First-principles data

Task: estimate the PBEsol result for the layered Ruddlesden-Popper perovskite Ba4Hf3O10 ((001) film at 0% biaxial strain, space group I4/mmm, the ideal Ruddlesden-Popper cell's axes a ≤ b) (remark: the same calculation in r2SCAN+rVV10 missed its lab check; its symmetry isn't settled; r2SCAN+rVV10 missed a lab check of how strain shifts anatase's soft mode).
Answer: soft-mode frequency along a 99 cm-1, soft-mode frequency along b 99 cm-1, soft-mode frequency along c 114 cm-1, soft-mode share of the ionic permittivity along a 0.49, soft-mode share of the ionic permittivity along b 0.49 and soft-mode share of the ionic permittivity along c 0.15

Q: What does LDA give for rocksalt CaO with 2 Ca replaced by Mg in a supercell of 16 formula units (one quasi-random cell, stress-free, space group Fmmm, pseudocubic axes a ≤ b ≤ c) (remark: the same calculation in r2SCAN+rVV10 missed its lab check)?
A: The soft-mode frequency along a is 213 cm-1, the soft-mode frequency along b is 200 cm-1, the soft-mode frequency along c is 200 cm-1, the soft-mode share of the ionic permittivity along a is 0.33, the soft-mode share of the ionic permittivity along b is 0.12 and the soft-mode share of the ionic permittivity along c is 0.12.

Task: estimate the r2SCAN+rVV10 result for rutile-type TiO2 with 2 In and 1 Mo substituted on the Ti sublattice per 16-formula-unit cell (lowest arrangement found, stress-free, space group P1, the ideal rutile cell's axes a ≤ b) (remark: this method missed its lab check; the rutile cell can't hold a distortion that may lower it; undoped rutile TiO2 comes out much too soft).
Answer: soft-mode frequency along a 87 cm-1, soft-mode frequency along b 87 cm-1, soft-mode frequency along c 76 cm-1, soft-mode share of the ionic permittivity along a 0.11, soft-mode share of the ionic permittivity along b 0.10 and soft-mode share of the ionic permittivity along c 0.35

Task: estimate the r2SCAN+rVV10 result for Ruddlesden-Popper Ca4Hf3O10 ((001) film at +2% biaxial strain, space group P21/c, the ideal Ruddlesden-Popper cell's axes a ≤ b) (remark: this method missed its lab check; the Ruddlesden-Popper cell can't hold tilts that may lower it; r2SCAN+rVV10 missed a lab check of how strain shifts anatase's soft mode).
Answer: soft-mode frequency along a 161 cm-1, soft-mode frequency along b 161 cm-1, soft-mode frequency along c 129 cm-1, soft-mode share of the ionic permittivity along a 0.12, soft-mode share of the ionic permittivity along b 0.12 and soft-mode share of the ionic permittivity along c 0.13